r²SCAN+rVV10 gives the reaction Si-O + HBr → Si-Br + H-O of one molecule with one Si-O bond in x = 1.75 composition of a-SiOₓ modeled by Si<sub>40</sub>O<sub>70</sub> (for a representative 1.63 Å Si–O bond, attacked Si coordinated by 3 O and 1 Si, leaving O by 2 Si, Si–O–Si angle 147°) (remark: the glass is a bond-switching model; the attacked bond doesn't fully break) a ZPE(products) − ZPE(free reactant molecule) − ZPE(empty glass) of 0.14 eV. hybrid DFT (HSE06) gives a Pt substitutional next to a Sn substitutional in Si (charge -1, spin 1/2, about C1 symmetry, nucleus: Si with 4 Si at 2.35 to 2.37 Å, 3.86 Å from the atom with the most spin) (remark: sensitive to the k-mesh; rough, as it's sensitive to the k-mesh; the isotropic part lacks core polarization) a ²⁹Si HFC A<sub>xx</sub> (principal value of smallest magnitude) of -22.4 MHz, a ²⁹Si hyperfine parameter A<sub>2</sub> (principal values ordered by magnitude) of -24.1 MHz and a ²⁹Si principal hyperfine coupling constant of largest magnitude of -32.8 MHz. DFT (r2SCAN) gives W-for-Ti substitution at the coherent TiSi<sub>2</sub>(C54)(001)/O-terminated SiO<sub>2</sub>(α-quartz)(0001) interface (substituting for Ti 1.2 Å from the interface plane, 1 solute per 0.59 nm², 1:1 surface-cell match, 0.1° rotation, SiO<sub>2</sub> strained -2.9% and -3.4%, a < b < c setting) (remark: not checked against measurements; an idealized interface, with no sites tried inside the SiO2) a solute segregation energy, referenced to a substitutional site in bulk TiSi<sub>2</sub> (negative values favour segregation) of 0.84 eV. HSE06 on r²SCAN+rVV10 geometries gives Pbcn-phase HfO<sub>2</sub> with La and Nb substituting 6.25% and 6.25% of the cations, respectively (epitaxial constraint: polar phase (001), biaxial strain -2%, orientation of lowest energy for this phase, 1 SQS, Hf<sub>28</sub>La<sub>2</sub>Nb<sub>2</sub>O<sub>64</sub>) (remark: not checked against measurements) a film energy relative to the polar orthorhombic phase (Pca2_1) film of -45.6 meV per formula unit. r²SCAN molecular dynamics gives one impact of a neutral 25 eV Ar atom on reconstructed F-terminated a-SiO<sub>2</sub> surface (incident along the normal, aimed at a point 0.1 Å from the highest atom, which is F, on a line that passes 0.10 Å from F 0.8 Å above the top and 1.02 Å from Si 0.4 Å below the top, slab at 0 K) (remark: not checked against measurements; the total energy wasn't well conserved; the slab is thin for this impact; one trajectory, not a mean; a learned potential made the glass) a reflected Ar kinetic energy of 0.53 eV and a retained energy fraction of reflected Ar of 2.1 %. r²SCAN + harmonic transition-state theory gives an extra B atom in amorphous Ti35Al15N50 (mean over cells, no tunneling) (remark: not checked against measurements; the glass itself settled at a site, which makes this unsure; the glass itself settled at a saddle, which makes this unsure; a most stable site has a host atom moved to another place, and a lower one may have been missed; a site's energy may be too low, if the glass itself settled; a cell of the glass isn't fully settled; the settled glass's own saddles weren't calculated, which makes the barrier unsure; for H in metallic glasses such barriers are mostly above the measured ones; a learned potential made the glass; may be off by several orders of magnitude) a log₁₀(D/m² s⁻¹) at 25 °C of -57.9, a log₁₀(D/m² s⁻¹) at 100 °C of -47.6 and a log₁₀(D/m² s⁻¹) at 400 °C of -29.4. harmonic transition-state theory on optB88-vdW//rev-vdW-DF2 gives the reaction Ni(dmap)2* → Ni(CH3N(CH3)CH2C(CH3)O)(dmap)* + H* on Al/Ni-terminated NiAl(110) precovered with 21.9 Ni per nm² (1.64 nm² cell, dmap: 1-dimethylamino-2-propoxide) (remark: the same calculation in rev-vdW-DF2 missed its lab check on clean surfaces' barriers; may be too fast, as any rise to the separated fragments isn't counted) a log10(k<sub>f</sub>/s⁻¹) at 200 °C of 5.2, a log10(k<sub>f</sub>/s⁻¹) at 300 °C of 6.7, a log10(k<sub>f</sub>/s⁻¹) at 400 °C of 7.7 and a log₁₀ of the surface reaction probability per collision from the gas phase at 300 °C of 0.0. DFT (PBEsol) predicts that randomly distributed substitutional Zr on Al sites in RuAl in Pm-3m (12% of Al sites, equivalent to 6.1 per 100 total lattice sites) has a shortest Zr–Zr distance of 3.08 Å, a d<sub>min</sub>(Zr–Al) of 2.93 Å, a d<sub>min</sub>(Zr–Ru) of 2.60 Å, a shortest Al–Al distance of 2.91 Å, a d<sub>min</sub>(Al–Ru) of 2.51 Å and a shortest Ru–Ru distance of 2.85 Å. r²SCAN+rVV10 predicts that wurtzite ZnO(0001) sandwiched between short-circuited Mo-terminated MoN(0001) electrodes (8 cation planes thick, NiAs-type MoN strained to fit the film, single domain) (remark: this method missed its lab check; an interface reacted; a band edge is near the Fermi level in r2SCAN+rVV10, so carriers may spill into the film; includes any change in the interface's bonding) has a change in electron Schottky barrier height on polarization reversal (P away from minus toward the electrode) of 0.23 eV and an effective interfacial screening length of 0.012 Å. PBE0-D3(BJ)/SMD//B3LYP-D4 gives the reaction SiH<sub>2</sub>(NH<sub>2</sub>)-SiH<sub>3</sub> + HF<sub>2</sub>⁻ in water that cleaves the Si-Si bond (cluster model of Si-rich nitride) (with 3 extra explicit water molecules and 1 M etchant, via an associative route) (remark: this method missed its lab check) a G(Int3) − G(separated reactants) at 25 °C (Int3: bond cleaved, new group on the centre) of 6.0 kJ/mol, a TS4 Gibbs energy ΔG referenced to the separate reactants at 25 °C (transfer of hydrogen) of 20.1 kJ/mol and a ΔG<sub>PC</sub> relative to isolated reactants (T = 25 °C) of -102.4 kJ/mol. rev-vdW-DF2 gives O adatom on Si-terminated IrSi(011) (axes b < a < c) at an Si precoverage of 15.3 nm⁻² (lateral cell area: 1.57 nm²) (remark: this method missed its lab check on clean surfaces; the layer is metastable) an E<sub>f</sub> (vs. H<sub>2</sub>O(g), H<sub>2</sub>(g)) of -1.48 eV and a ΔE<sub>ads</sub> relative to the clean surface (positive = weaker adsorption) of -1.65 eV. LAK on r²SCAN geometries predicts that a Zn atom (bonded to 4 O at 1.96 to 2.06 Å) in amorphous In-Zn oxide (In:Zn = 1:5) (defect-free, quenched sample 3) (remark: such values missed their lab check; a learned potential made the glass) has a ⁶⁷Zn NQCC (C_Q) of -11.3 MHz. DFT (PBEsol) predicts that a single Mg adatom at a B step (with a triangular microfacet) of Rh(111) (remark: the same calculation in r2SCAN+rVV10 missed its lab check on barriers) has an upper-terrace surface diffusion activation energy, hop mechanism of 0.084 eV, a hop barrier for an adatom attached at the step's foot, moving along the step of 0.270 eV, an E<sub>hop</sub> for descent over the step (from the upper edge) of 0.610 eV, an Ehrlich–Schwoebel barrier for hopping (step-descent saddle energy minus terrace saddle energy) of 0.591 eV, an activation energy for step descent via the exchange mechanism, starting at the upper edge of 0.810 eV and an ES barrier for descent by exchange, E<sub>saddle</sub>(step) − E<sub>saddle</sub>(terrace) of 0.791 eV. DFT (r2SCAN) predicts that the recoil ejection of HfF from the surface of hydroxylated monoclinic HfO2(001), with 7.6 bridging OH per nm², then modified (added HF: 0.9 per nm²) (surface-normal impulse toward the vacuum on all of HfF, linked to the slab by 6 Hf–O bonds, its Hf located 1.90 Å below the uppermost atom, 1.06 nm² cell at 0 K) (remark: not checked against measurements) has an energy to remove a neutral HfF fragment to infinity without any relaxation of 20.68 eV. RPBE at r²SCAN's lattice predicts that Be on Al's site next to a vacancy of N in wurtzite AlN in P63mc (charge +1, Cs symmetry, atom: the defect's Be, with 3 N as neighbours) has a highest local vibrational mode (LVM) frequency with only this atom allowed to move of 696 cm^-1. DFT (r2SCAN) gives Pd on C's site in TiC in Fm-3m a net Bader charge of palladium of -0.90 e, a Pd magnetic moment of 0 μ_B, a trace of the relaxation volume tensor of 14.6 Å3, a minimum Pd-Ti distance of 2.39 Å and a minimum Pd-C distance of 3.07 Å. rev-vdW-DF2//r²SCAN+rVV10 predicts that Pt(MeCp)Me3 adsorbed on fluorinated anatase TiO2(101), with 5.2 terminal F and 5.2 bridging F per nm² (non-dissociative adsorption, θ = 0.86 nm⁻²) (remark: not checked against measurements; the gap nearly closes, so it's sensitive to the cell and method) has an adsorption energy E<sub>ads</sub> (negative = exothermic) of -0.76 eV. binary-encounter-Bethe (BEB) theory on Hartree-Fock orbitals with an ωB97M-V threshold gives gaseous AlCl2(NiPr2) (name: dichloro(diisopropylamido)aluminium) (remark: this method missed its lab check) a peak electron-impact total ionization cross section (TICS) of 26.0 Å². ωB97M-V/C-PCM//B3LYP-D4 predicts that Cd–Se bond oxidation in Cd(OH)(H<sub>2</sub>O)<sub>2</sub>-SeH (CdSe cluster model) by aqueous Br<sub>2</sub> (microsolvated by 3 additional H2O, c(etchant) = 1 mol/L, oxidation in multiple steps) (remark: this method missed its lab check; includes the metal's uptake of water; the metal may hold too few waters) has a Gibbs energy change ΔG for forming the prereaction complex from the separated reactants at 25 °C of -5.4 kJ/mol, a relative free energy of the second intermediate (reference: separated reactants), bond not yet broken, oxidant already split, no new ligand apart from water on the metal, 25 °C of -90.9 kJ/mol, a Gibbs energy of the third intermediate relative to the separated reactants (with the bond whole and no new group other than water on the metal after the oxidant has split, 25 °C) of -106.9 kJ/mol, a G(TS4) − G(separated reactants) for Cd–Br bond formation at 25 °C of -100.9 kJ/mol, a Gibbs energy of the fourth intermediate relative to the separated reactants (with the bond whole and a new group other than water on the metal after the oxidant has split, 25 °C) of -117.5 kJ/mol and a ΔG<sub>PC</sub> relative to isolated reactants (T = 25 °C) of -185.8 kJ/mol. RPBE//rev-vdW-DF2 gives the surface reaction CH<sub>3</sub>CH(CH<sub>3</sub>)NCHCHNC(CH<sub>3</sub>)CH<sub>3</sub>_ads → CH<sub>3</sub>CH(CH<sub>3</sub>)NCHCHNC(CH<sub>2</sub>)CH<sub>3</sub>_ads + H_ads on NiSi(010) terminated by both Ni and Si atoms (axis convention b < a < c) (remark: not checked against measurements; may include a sideways shift of the top layer, which this method favours) a reaction energy with each species adsorbed separately of -0.55 eV. HSE06 on r²SCAN+rVV10 geometries predicts that GaN, layered hexagonal, buckling suppressed by constraint, cation-site dopants Mg (16.7%) and Ti (16.7%) (ε<sub>xx</sub> = ε<sub>yy</sub> = -2% referred to the wurtzite phase's (0001) plane, one SQS realization, Ga<sub>32</sub>Mg<sub>8</sub>Ti<sub>8</sub>N<sub>48</sub>) (remark: this method missed its lab check) has a calculated E<sub>g</sub> (counting any defect levels) of 2.39 eV. DD-PBE0 on HSE06 geometries gives a Li-on-Mg substitution next to a N-on-O substitution in MgO (charge +3, spin 1/2, about Cs symmetry, nucleus: Mg with 6 O at 1.97 to 2.15 Å and 1 N at 2.46 Å, 2.46 Å from the atom with the most spin) (remark: the isotropic part lacks core polarization) an isotropic hyperfine constant a(²⁵Mg) of -1.71 MHz and a ²⁵Mg axial hyperfine parameter b (A∥ = a + 2b) of -0.37 MHz. binary-encounter-Bethe (BEB) theory on Hartree-Fock orbitals with an ωB97M-V threshold gives gaseous Co(vtms)(CO)2(NO) (name: dicarbonyl(nitrosyl)(vinyltrimethylsilane)cobalt) (remark: not checked against measurements; its ionization threshold is unsure; spin-contaminated) a total electron-impact ionization cross section at 8 eV of 0.0316 Å², a total electron-impact ionization cross section at 10 eV of 0.188 Å², a total electron-impact ionization cross section at 12 eV of 0.656 Å², a total electron-impact ionization cross section at 15 eV of 2.29 Å², a total electron-impact ionization cross section at 20 eV of 6.88 Å² and a total electron-impact ionization cross section at 30 eV of 15.0 Å². LAK on r²SCAN geometries gives an O atom (bonded to 2 In and 1 Ga; 3.83 Å from the defect) at interstitial H (charge +1; as a hydroxyl; nearest metals Zn at 2.4 Å, Zn at 2.4 Å, Zn at 2.7 Å, In at 2.8 Å and Ga at 2.9 Å) in amorphous InGaZnO4 of low density (5.24 g/cm³) (remark: such values missed their lab check; a learned potential made the glass; includes a lasting rearrangement of the glass) a C_Q(¹⁷O) of 3.97 MHz.